First-principles data

## ZnAlNOF$_6$ (space group Pnma), element: N
BSE on r2SCAN results
E$_{CBM}$ − E$_{peak}$ for the first N K-edge XANES peak (BSE): 8.1 eV
linear dichroism at the N 1s absorption edge: 24.09 Mb